Q: What does HSE06 on r2SCAN geometries give for a Zn atom (bonded to 4 O; to 5 O without the defect; 2.32 Å from the defect) at an O vacancy (charge +2; the missing O was bonded to 2 Ga and 2 Zn; nearest metals Ga at 2.1 Å, Zn at 2.2 Å, Zn at 2.3 Å, Ga at 2.3 Å and In at 3.4 Å) in amorphous InGaZnO4 (cooled at 3 K/ps) (remark: such values missed their lab check; a learned potential made the glass; the sign means little, as η is near 1)?
A: The ⁶⁷Zn quadrupole coupling C_Q (eQV_zz/h) is -17.2 MHz.